DFT results

Calculations on the (As(Ga) + Te(As)) complex in GaAs (gallium(III) arsenide) with r2SCAN yield a binding energy (positive if they attract) (As_Ga(0) + Te_As(+1) → As_Ga–Te_As(+1)) of 0.38 eV.